DFT results

Formula  Symmetry  Method  Result
ordered Sn0.375Ge0.375Si0.25  Fmm2  r2SCAN  volume 26.4 Å³ per atom
Li3AlH6  R-3  HSEsol  calculated widest gap near the Fermi level 4.524 eV; calculated gap between filled and empty levels 4.524 eV